Simulation summary

Crystal  Symmetry  Case  Method  Remark  Result  experiment
Hg2ZnSeTe2  P3m1  at 4 GPa  PBEsol  -  spectral reflectance at 589 nm 36.33 %; refractive index at 589 nm 3.513; refractive index at 193 nm 1.488; absorption index k at 193 nm 2.190  -
Ga3InNSb3  P3m1  -  r2SCAN  -  spectral reflectance at 589 nm 35.83 %; refractive index at 589 nm 3.832; absorption index k at 589 nm 0.735; refractive index at 193 nm 1.118; absorption index k at 193 nm 2.306  -
GaCu2AuS4  I-42m  -1% biaxial strain in the (001) plane  PBEsol  -  spectral reflectance at 589 nm 4.446 %; refractive index at 589 nm 1.458; absorption index k at 589 nm 0.248; refractive index at 193 nm 2.162; absorption index k at 193 nm 1.519  -
ScTi3Bi2P2  P3m1  -  PBEsol  -  spectral reflectance at 589 nm 47.32 %; refractive index at 589 nm 3.439; absorption index k at 589 nm 2.531; refractive index at 193 nm 1.391; absorption index k at 193 nm 2.224; lowest Γ-point phonon frequency excluding acoustic modes (imaginary reported as negative) 63.97 cm⁻¹  -
NbTaMn2O8  P2  -  PBEsol  -  spectral reflectance at 589 nm 23.55 %; refractive index at 589 nm 2.850; absorption index k at 589 nm 0.299; refractive index at 193 nm 1.744; absorption index k at 193 nm 1.514  -
Zn2Cd2MgO5  I-4m2  -  HSE06  -  spectral reflectance at 589 nm 16.17 %; refractive index at 589 nm 2.330; absorption index k at 589 nm 0.170; refractive index at 193 nm 1.890; absorption index k at 193 nm 0.405  -
PbSnSeTe  P4/nmm  -  rev-vdW-DF2  -  spectral reflectance at 589 nm 63.42 %; absorption index k at 589 nm 4.341; refractive index at 193 nm 1.268; absorption index k at 193 nm 1.674  -
gamma-GeTe  -  -  r2SCAN+rVV10  doubtful: the k-mesh, or the interpolation on it, may be too coarse  spectral reflectance at 589 nm 68.42 %; refractive index at 589 nm 4.147; absorption index k at 589 nm 5.103  GeTe (distorted rock-salt, R3m): refractive index = 6 (electronic part, low-frequency (long-wavelength) limit)
Zr2Ti2O  P4/mmm  -  r2SCAN  -  spectral reflectance at 589 nm 59.26 %; refractive index at 589 nm 3.258; absorption index k at 589 nm 3.722; refractive index at 193 nm 1.007; absorption index k at 193 nm 1.846  -
CuSc2GeO5  P3m1  -  rev-vdW-DF2  -  spectral reflectance at 589 nm 16.83 %; refractive index at 589 nm 2.365; absorption index k at 589 nm 0.229; refractive index at 193 nm 2.287; absorption index k at 193 nm 1.688  -
SrPbZn2O2S2  P3m1  +2.4% uniaxial strain along [11-20]  HSE06+BSE  -  spectral reflectance at 589 nm 20.65 %; refractive index at 589 nm 2.666  -
Ag2Pd5Zr  I4/mmm  -  PBEsol  -  spectral reflectance at 589 nm 61.68 %; refractive index at 589 nm 3.915; absorption index k at 589 nm 4.088; absorption index k at 193 nm 1.840  -
tetragonal perovskite SnSrO3  -  -  HSE06+BSE  -  spectral reflectance at 589 nm 11.69 %; refractive index at 589 nm 2.039  -
TiPbO3  R3c  -  HSE06+BSE  -  spectral reflectance at 589 nm 21.92 %; refractive index at 589 nm 2.760  TiPbO3 (tetragonal, P4mm): refractive index = 2.75 (at 589 nm)
CoFe3N4  P-43m  -  PBEsol  -  spectral reflectance at 589 nm 67.22 %; refractive index at 193 nm 1.142  -
GaMo4C2P  P-6m2  -  r2SCAN  -  spectral reflectance at 589 nm 54.30 %; refractive index at 589 nm 2.812; absorption index k at 589 nm 3.175; refractive index at 193 nm 2.350; absorption index k at 193 nm 2.603  -